First-principles data

| Compound | System | Theory | Remark | E_VBM − E_vac for the upper half of the slab [eV] | Lowest empty level of the top half of the slab, measured from vacuum [eV] |
|---|---|---|---|---|---|
| clean (101) surface of anatase TiO2 with 2.6 O nm⁻² exchanged for Br at a ratio of 2 Br per O | 1.16 nm² cell | HSE06//r2SCAN+rVV10 | - | -7.72 | -5.49 |
| Si(110), with one H on each top Si atom, after replacing 9.6 H per nm² by Br | 1.25 nm² cell | r2SCAN+rVV10 | a rebuilt layer, which a real surface needn't reach; this method missed its lab check on level shifts | -5.79 | -4.67 |
| HF-modified α-Al2O3(0001) (7.3 molecules/nm² adsorbed on the bare surface) | 1.37 nm² cell | r2SCAN+rVV10 | a rebuilt layer, which a real surface needn't reach | -7.90 | -1.91 |
| HCl-adsorbed α-quartz SiO2(0001) (1.4 molecules/nm², initially bare with Si–O–Si termination) | 1.44 nm² cell | r2SCAN+rVV10 | a rebuilt layer, which a real surface needn't reach | -8.37 | -2.07 |
| aminated monoclinic HfO2(001), with 3.8 bridging NH2 and 3.8 bridging OH per nm², after replacing 3.8 NH2 per nm² by Cl | 1.05 nm² cell | r2SCAN+rVV10 | the starting surface has a lower form | -7.54 | -3.13 |
| initially unpassivated InP(110) with hydrogen adsorbed to an areal density of 10.9 atoms/nm² | 1.47 nm² cell | r2SCAN+rVV10 | a rebuilt layer, which a real surface needn't reach; this method missed its lab check on level shifts | -5.83 | -3.50 |
| (010) surface of β-Ga2O3, hydroxylated with 5.8 terminal and 5.8 bridging OH groups per nm², following replacement of 2.9 of these groups per nm² with bromine atoms | 1.37 nm² cell | HSE06//r2SCAN+rVV10 | - | -7.98 | -3.95 |
| AlN(10-10), with one F on each top Al and one H on each top N, after replacing 2.2 N per nm² by 3 F each | 0.93 nm² cell | r2SCAN+rVV10 | a rebuilt layer, which a real surface needn't reach | -7.33 | -3.28 |
| initially bare a-InGaZnO4 with 6.0 HCl adsorbed per nm² | 1.16 nm² cell | r2SCAN+rVV10 | a rebuilt layer, which a real surface needn't reach; one patch of a glass that a learned potential made | -7.63 | -5.53 |
| rutile SnO2 with 2.3 substitutions per nm² (2 Cl for one O) on its originally clean (110) facet | 1.29 nm² cell | r2SCAN+rVV10 | sensitive to the slab's thickness | -8.10 | -6.03 |
| otherwise clean (10-10) surface of β-Si3N4 at an adsorbed HF coverage of 6.8 nm⁻² | 1.32 nm² cell | r2SCAN+rVV10 | a rebuilt layer, which a real surface needn't reach | -6.22 | -1.33 |
| originally adsorbate-free bixbyite In2O3(111) following oxygen-to-fluorine exchange (6.8 O removed per nm², 2 F added per O removed) | 1.78 nm² cell | HSE06//r2SCAN+rVV10 | a rebuilt layer, which a real surface needn't reach | -8.62 | -5.59 |
| GaN(0001), with OH on three in four of the top Ga atoms and H2O on the rest, after adsorbing 7.6 HCl per nm² | 1.05 nm² cell | HSE06//r2SCAN+rVV10 | a rebuilt layer, which a real surface needn't reach; the polar slab has an unscreened field; the starting surface has a lower form | -8.28 | -4.22 |
| initially bare wurtzite ZnO(10-10), after adsorbing 3.0 HBr per nm² | 1.34 nm² cell | HSE06//r2SCAN+rVV10 | - | -7.54 | -4.60 |
| (100)-(2×1) Si0.5Ge0.5 with one Cl on each dimer atom | 1.23 nm² cell | HSE06//r2SCAN+rVV10 | one random arrangement of the alloy | -6.58 | -4.89 |
| S-substituted monoclinic ZrO2(-111) (5.3 O/nm² replaced, initially bare surface) | 1.33 nm² cell | r2SCAN+rVV10 | - | -6.69 | -4.23 |